First-principles data

When RbSr2Nb3O10 (space group P4/mbm) is calculated with r2SCAN, the net magnetic moment is 0.00 μB per atom. When Y2Pt2O7 (space group Fd-3m) is calculated with r2SCAN+rVV10, the computed band gap is 1.84 eV.